bare (0001) face of ruthenium, bis(cyclopentadienyl)cobalt adsorbed on a full inhibitor layer of (dimethylamino)trimethylsilane (bound by SiMe3(NMe2) → SiC5H14N* + ½ H2; 1.9 per nm²), 1.57 nm² surface unit cell
functional: transition-state theory on optB88-vdW//r²SCAN+rVV10
remark: not checked against measurements; with estimated vibrations
Arrhenius desorption activation energy of the intact molecule at 250 °C: 0.63 eV
base-10 logarithm of the rate constant for desorption of the intact molecule in s⁻¹ at 150 °C: 8.9
base-10 logarithm of the rate constant for desorption of the intact molecule in s⁻¹ at 250 °C: 10.4
base-10 logarithm of the rate constant for desorption of the intact molecule in s⁻¹ at 350 °C: 11.3

bare TiN(100) slab, tris(cyclopentadienyl)lanthanum adsorbed on a full inhibitor layer of butanethiol (bound by BuSH → C4H9S* + ½ H2; 5.6 per nm²), 1.78 nm² surface unit cell
functional: transition-state theory on optB88-vdW//r²SCAN+rVV10
remark: not checked against measurements; the reference layer relaxed to a lower form; with estimated vibrations
Arrhenius desorption activation energy of the intact molecule at 250 °C: 0.79 eV
base-10 logarithm of the rate constant for desorption of the intact molecule in s⁻¹ at 150 °C: 8.1
base-10 logarithm of the rate constant for desorption of the intact molecule in s⁻¹ at 250 °C: 10.0
base-10 logarithm of the rate constant for desorption of the intact molecule in s⁻¹ at 350 °C: 11.2